- Rb₆V₂O₉ (No. 4): r²SCAN net magnetic moment μ 0.00 μ_B/atom
- ZrHf₂CaN₄ (No. 166): the RPA on formation and cohesion (on r2SCAN's orbitals) (remark: from hcp Zr) E_f (RPA) -1.76 eV atom⁻¹
- TiSn2O6 (P42/mnm): HSE formation energy per atom -2.15 eV atom⁻¹
- Ba2CaTeO6 (Fm-3m): HSE computed minimum direct band gap 5.22 eV, computed band gap including spin-orbit coupling 5.22 eV
- Be₂MgN₂ (No. 164): r2SCAN, quasi-harmonic to first order thermal expansion coefficient along the c axis at 300 K calculated with r2SCAN 8.4 ppm/°C
- Cd2TeSe (P-4m2): HSE06+D3 computed minimum direct band gap 1.42 eV, computed band gap including spin-orbit coupling 1.18 eV, density 5.87 g cm⁻³, energy above the convex hull of competing phases 15 meV atom⁻¹
- Sn₇Al₁₆ZnO₃₂ (No. 6): r2SCANh net magnetic moment μ 0.00 μ_B/atom
- PtRu₃ (No. 166), (0001) slab: r²SCAN (remark: on (0001), next to Pt) E_a(H₂O(g) dissociative adsorption, r2SCAN) 0.98 eV, dissociation barrier of adsorbed H₂O (r2SCAN) 1.23 eV, energy of the H₂O dissociation transition state with the r2SCAN functional 0.98 eV, E_ads(dissociated H₂O, adjacent fragments, r2SCAN) 0.70 eV